At the HSE06 hybrid DFT level, AgAsSe<sub>2</sub> (space group R3m) (lattice parameters set to NaAsSe<sub>2</sub> values) shows a calculated minimum direct band gap of 1.001 eV. In experiments on unstrained AgAsSe2 (rocksalt (B1), Fm-3m), the band gap is 0.9 eV.
According to r2SCAN meta-GGA, LaAgF4 (space group P4/mmm) has a static k value of 9.